First-principles data

* InGaZnO<sub>4</sub> with an amorphous structure, Zn atom (bonded to 4 O; 3.57 Å from the defect) at an O vacancy (charge 0; the missing O was bonded to 1 Ga and 2 Zn; nearest metals Zn at 1.8 Å, Zn at 2.4 Å, Ga at 3.5 Å, Zn at 3.6 Å and Zn at 3.6 Å): LAK on r²SCAN geometries (remark: such values missed their lab check; a learned potential made the glass; it may ionize in a larger cell; includes a lasting rearrangement of the glass) quadrupole coupling C_Q of ⁶⁷Zn 25.5 MHz